DFT results

| Crystal | Space group | System | measured | Functional | Remark | Result |
|---|---|---|---|---|---|---|
| Ti2Mn2Ir2AlGe | P-4m2 | - | - | hybrid DFT (HSE06) | - | formation enthalpy -0.46 eV atom⁻¹ |
| tetragonal Ru5Sn2Si | I4/mmm, #139 | - | - | PBEsol+DMFT | - | largest local d moment surviving at long times in the paramagnet 0.622 Bohr magnetons; maximum instantaneous local moment of a d shell 1.658 Bohr magnetons; quasi-particle mass in units of the bare band mass 1.451 |
| monoclinic CoCr2Se4 | C2/m, #12 | under biaxial strain of +3% in the (001) plane, other dimensions fixed | - | hybrid DFT (HSE06) | - | magnetization M 1.00 μ_B/atom |
| monoclinic TiNbS4 | C2/m, #12 | - | - | hybrid DFT (HSE06) | doubtful: it includes the strain energy of another functional's geometry | formation enthalpy -1.05 eV atom⁻¹ |
| tetragonal KLiSn4Cl10 | I422, #97 | - | - | DFT-PBEsol | - | volume per atom 25.2 Å³ per atom |
| Hf3Si2 | P4/mbm | - | - | N12 | - | volume per atom 17.5 Å³ per atom |
| monoclinic TiVPtTe6 | Cm, #8 | - | - | rev-vdW-DF2 | - | density of states within about 0.2 eV of the Fermi energy 0.497 states/eV per atom; electron spin polarization in an energy window around E_F 23.52 %; largest atomic spin magnetic moment 1.420 Bohr magnetons |
| beta-GaSe | P63/mmc | -1% uniaxial strain along [0001] | unstrained GaSe (phase not stated): refractive index = 2.94 (at 589 nm) | DFT (LDA) | - | photon energy at which the absorption coefficient reaches 10 μm⁻¹ 2.633 eV; reflectance (589 nm) 29.38 %; refractive index at 589 nm 3.361; absorption index k at 589 nm 0.136; refractive index at 193 nm 2.175; absorption index k at 193 nm 2.279 |